First-principles data

* Ag$_{2}$Al$_{3}$Cu (P3m1): PET-MAD-S 1.6 (machine-learned potential) formation energy 0.0 eV per atom
* ordered Hf$_{0.5}$Zr$_{0.5}$C (P4/mmm): optB88-vdW (remark: doubtful: it includes the strain energy of another functional's geometry) formation energy -1.1 eV per atom
* AlCuNiTi (P$\bar{6}$m2): DFT-r2SCAN formation energy -0.4 eV per atom
* AgAl$_{4}$Cu$_{2}$Ir (P3m1): AM05 (remark: doubtful: it includes the strain energy of another functional's geometry) formation energy -0.3 eV per atom
* CuCN2 (Cmcm): PET-OMat-S (machine-learned potential) formation energy 0.3 eV per atom
* Ge$_{2}$O$_{7}$ScY (C2): optB88-vdW (remark: doubtful: it includes the strain energy of another functional's geometry) formation energy -2.7 eV per atom
* Ca2SiGeO6 (Fm-3m): TM formation energy -2.7 eV per atom
* ordered Ta$_{0.75}$Nb$_{0.25}$Ru (Imm2): PET-OMAD-S (machine-learned potential) formation energy -0.3 eV per atom
* In$_{3}$Sb$_{2}$Te$_{6}$Y (Cm): MACE-MPA-0 (machine-learned potential) formation energy -0.4 eV per atom
* ordered In$_{3}$Se$_{1.5}$S$_{0.5}$ (Pm): N12 formation energy -0.3 eV per atom
* Br$_{6}$CdCsSc (P312): DFT-PBEsol formation energy -1.6 eV per atom
* LaPdPtY (F$\bar{4}$3m): DFT-HSE06 (remark: doubtful: it includes the strain energy of another functional's geometry) formation energy -1.1 eV per atom
* monoclinic WReS2Se2 (No. 8): r2SCAN+SOC (remark: doubtful: it includes the strain energy of another functional's geometry) formation energy -0.5 eV per atom
* CHf$_{3}$Sn (Pm$\bar{3}$m): optB88-vdW formation energy -0.5 eV per atom
* LuRh3B2 (P6/mmm): SOGGA formation energy -0.7 eV per atom
* BaPdAlGa (R3m): r2SCAN+SOC formation energy -0.6 eV per atom
* TaTiAu8 (Cmmm): SOGGA formation energy -0.1 eV per atom
* Mo$_{3}$S$_{5}$Te$_{3}$Zr (P3m1): r2SCAN+D3(BJ) formation energy -0.8 eV per atom
* Be$_{5}$Cu (F$\bar{4}$3m): DFT-HSE06 formation energy -0.1 eV per atom
* Ta2HfMoP4 (P3m1): DFT-PBEsol formation energy -1.0 eV per atom
* Ag$_{2}$PbS$_{4}$Zn (I$\bar{4}$): SevenNet-0 (machine-learned potential) formation energy -0.3 eV per atom
* OSe$_{2}$ (C2): RPA@r2SCAN formation energy -0.1 eV per atom
* AuGe$_{2}$Zr (P4/mmm): DFT-r2SCAN formation energy -0.4 eV per atom
* CNRu$_{2}$W$_{2}$ (Imm2): DFT-r2SCAN formation energy 0.2 eV per atom